Computed values

formula	symmetry	method	result
tetragonal Sc3RuAg2	P4/mmm	r2SCAN	C11 173 GPa; C12 71.2 GPa; C13 79.9 GPa; C33 130 GPa; C44 43.8 GPa; C66 41.5 GPa
orthorhombic BaPd2Ga3	Cmcm	r2SCAN	C44 40.2 GPa; C55 25.2 GPa; C66 37.3 GPa
Mn3Ir	Pmmn	r2SCAN	C11 275 GPa; C12 62.3 GPa; C13 72.7 GPa; C22 237 GPa; C23 110 GPa; C33 210 GPa
monoclinic Sr6ZnRu2O12	C2/m	r2SCAN	C11 193 GPa; C12 76.1 GPa; C13 86.9 GPa; C22 193 GPa; C23 89.5 GPa; C33 228 GPa
tetragonal Y3Zn2Ga	P4/mmm	r2SCAN	C11 102 GPa; C12 46.5 GPa; C13 51.7 GPa; C33 102 GPa; C44 55.9 GPa; C66 52.6 GPa
triclinic C22H26F4I2N4O2	P-1	r2SCAN+rVV10	C44 10.5 GPa; C55 13.0 GPa; C66 4.1 GPa; C14 -5.3 GPa; C15 4.1 GPa; C16 -1.1 GPa
monoclinic GeTe2O6	C2/c	r2SCAN	C46 9.7 GPa
orthorhombic GdMn12	Imm2	r2SCAN	C11 173 GPa; C12 -2.5 GPa; C13 31.8 GPa; C22 172 GPa; C23 29.8 GPa; C33 129 GPa